{"formula": "Nb3W2C2N3", "sg": "P3m1", "case": "neutral vacancy on the C sublattice (site 1 of 2), 40-atom cell, chemical potentials of the pure elements", "xc": "r2SCAN+rVV10", "remark": "doubtful: it includes the strain energy of another functional's geometry", "E_f [eV]": 3.42}
{"formula": "ZnIn2Se4", "sg": "I-4", "case": "neutral Zn-on-In antisite (site 1 of 2), 35-atom cell, from the pure elements", "xc": "DFT-PBE", "remark": "doubtful: it includes the strain energy of another functional's geometry", "E_f [eV]": 0.66}
{"formula": "GaN (gallium(III) nitride)", "case": "neutral vacancy on the Ga sublattice, 36-atom host supercell, Ga-rich regime", "xc": "PET-OMat-S (machine-learned potential)", "E_f [eV]": 7.16}
{"formula": "Pb2STe", "sg": "R-3m", "case": "neutral vacancy on the S sublattice, 28-atom cell, chemical potentials of the pure elements", "xc": "DFT (LDA)", "remark": "doubtful: it includes the strain energy of another functional's geometry", "E_f [eV]": 2.64}
{"formula": "hexagonal diamond Si", "sg": "P63/mmc", "case": "neutral Si vacancy, 36-atom cell, from the pure elements", "xc": "GFN1-xTB (tight binding)", "E_f [eV]": 2.71, "expt.": "Si (Fd-3m): vacancy formation energy = 3.6 eV (error 0.2 eV)"}
{"formula": "MgGeNSb", "sg": "P3m1", "case": "neutral Ge self-interstitial, 36-atom cell, chemical potentials of the pure elements", "xc": "PET-OMAD-S (machine-learned potential)", "E_f [eV]": 1.23}
{"formula": "Ge3Si", "sg": "P-4m2", "case": "neutral vacancy on the Si sublattice, 32-atom host supercell, Ge-rich regime", "xc": "AM05", "remark": "doubtful: it includes the strain energy of another functional's geometry", "E_f [eV]": 2.69}
{"formula": "Hf2SSe2Te", "sg": "P3m1", "case": "neutral vacancy on the Se sublattice (site 1 of 2), 24-atom cell, chemical potentials of the pure elements", "xc": "r2SCAN+D3(BJ)", "E_f [eV]": 4.32}
{"formula": "GeSi5N8", "sg": "R-3m", "case": "neutral vacancy on the Si sublattice (6-fold site), 28-atom cell, chemical potentials of the pure elements", "xc": "DFT-r2SCAN", "remark": "doubtful: it includes the strain energy of another functional's geometry", "E_f [eV]": 9.03}
{"formula": "CaMgHf2P4", "sg": "P4/mmm", "case": "neutral Ca self-interstitial, 32-atom cell, chemical potentials of the pure elements", "xc": "DFT-PBE", "E_f [eV]": 1.06}
{"formula": "Ba3Au2", "sg": "R-3", "case": "neutral interstitial C, 30-atom host supercell, Ba-rich regime", "xc": "PET-MAD-S 1.6 (machine-learned potential)", "E_f [eV]": 1.54}
{"formula": "Pt3Ag", "sg": "Cmmm", "case": "neutral Ag vacancy, under +0.5% of biaxial strain in the (110) plane, 32-atom cell, Pt-rich", "xc": "r2SCAN+SOC", "remark": "doubtful: it includes the strain energy of another functional's geometry", "E_f [eV]": 0.82}
{"formula": "ZrTa2C3", "sg": "P-3m1", "case": "neutral Ta-on-Zr antisite defect, 24-atom cell, chemical potentials of the pure elements", "xc": "DFT-PBEsol", "E_f [eV]": 0.76}
{"formula": "Nb2WMoS8", "sg": "Pmm2", "case": "neutral Mo-on-S antisite defect (site 4 of 4), 24-atom cell, chemical potentials of the pure elements", "xc": "rev-vdW-DF2", "E_f [eV]": 3.83}
{"formula": "rock-salt InN", "sg": "Fm-3m", "case": "neutral N vacancy, 32-atom cell, In-rich", "xc": "DFT-PBEsol", "E_f [eV]": 1.68}
{"formula": "GaCCl", "sg": "P-3m1", "case": "neutral Ga self-interstitial, 24-atom cell, chemical potentials of the pure elements", "xc": "DFT-PBE", "remark": "doubtful: it includes the strain energy of another functional's geometry", "E_f [eV]": 1.03}